DFT results

At the PBEsol level, EuI2 (#62) shows a G_H of 9.69 GPa, an E_Hill of 24.68 GPa, a maximum spin magnetic moment on a single atom of 6.896 Bohr magnetons, a Poisson's ratio (Voigt–Reuss–Hill average) of 0.274, a longitudinal sound speed in the polycrystalline material of 2.330 km s⁻¹ and an aggregate shear-wave velocity V_S of 1.301 km s⁻¹. At the AM05 level, AgCu (#123) (uniaxial ε_[100] = +2%, ε_⊥ = 0) (remark: doubtful) shows an average band velocity magnitude at E_F of 11.65 10⁵ m/s. According to r2SCAN, Ag4CuAuNb2Te8 (#119) has a formation enthalpy of -0.3 eV per atom. According to HSE06, AuZn5 (#123) has a calculated band-gap energy of 0.0 eV.